First-principles data

DFT (PBEsol) predicts that O4RuTa [Pmn2_1] has a density of 8.596 g/cm³, a mean distance to the nearest neighbour of 1.927 Å, a lattice constant a of 3.078 Å, a lattice constant b of 9.381 Å, a lattice constant c of 4.630 Å and a mean distance from the Ru site to its 6 nearest neighbours of 2.013 Å.